DFT results

PBEsol gives ordered Cd0.5Zn0.5Se0.25Te0.75 in Pmm2, no. 25 a θ_D from elastic constants of 194.4 K.
BEEF-vdW gives CsSrAs in P4/nmm, no. 129 a θ_D from elastic constants of 134.3 K.